{"compound": "UB2O6", "space_group": "C2/c", "method": "r2SCAN+rVV10", "net magnetization [Bohr magnetons per atom]": 0.00}